DFT results

Zr2TiS3Se3 (Cm) by PET-OMat-S+D3(BJ) (machine-learned potential) => volume 22 Å³/atom
Pd5HgP (P4/mmm), Zn dopant on a Hg site (Zn_Hg), 1 in 4 by MS2 (remark: doubtful: it includes the strain energy of another functional's geometry) => substitution energy -0.6 eV
Au2HgSiSTeSe2 (Cm) by optPBE-vdW (remark: doubtful: it relaxed to a cell whose proportions differ from the given one's by over 8%) => energy of mixing from Au2HgSiSSe3 and Au2HgSiSTe3 in the Cm structure 1.651 meV/atom
V2NbTa2C5 (R3m), neutral antisite Nb on the Ta sublattice (Nb_Ta) (site 2 of 2), 40-atom cell by SCAN+rVV10 => density of states within about 0.4 eV of the Fermi level 0.429 states/eV per atom